{"compound": "gamma-InSe", "space_group": "R3m", "system": "sheet, 2 layers", "method": "PBE+D3(BJ)", "orientationally averaged effective hole mass (harmonic average) [m₀]": 1.852}
{"compound": "LuSc3Ga2Al2O12", "space_group": "R3, No. 146", "method": "GGA-PBE", "remark": "doubtful", "orientationally averaged effective hole mass (harmonic average) [m₀]": 3.416}
{"compound": "InAlO3", "space_group": "Cm", "method": "GGA-PBE", "remark": "doubtful", "orientationally averaged effective hole mass (harmonic average) [m₀]": 2.871}
{"compound": "W3S4Se2", "space_group": "Cm", "system": "sheet, 2 layers", "method": "LAK", "orientationally averaged effective hole mass (harmonic average) [m₀]": 1.206}
{"compound": "ordered Sn0.75Ge0.25F2", "space_group": "C2, No. 5", "method": "GGA-PBEsol", "orientationally averaged effective hole mass (harmonic average) [m₀]": 1.832, "mixing enthalpy with respect to P41212 SnF2 and P41212 GeF2 [meV per atom]": -1.452}
{"compound": "2H-WSSe", "system": "sheet, number of layers: 2", "method": "GGA-PBE", "orientationally averaged effective hole mass (harmonic average) [m₀]": 1.015}
{"compound": "InAlGa2P4", "space_group": "Cm", "method": "GGA-PBEsol", "orientationally averaged effective hole mass (harmonic average) [m₀]": 0.258}
{"compound": "CdInGaSe4", "space_group": "P222, No. 16", "method": "r²SCAN", "remark": "doubtful", "orientationally averaged effective hole mass (harmonic average) [m₀]": 0.347}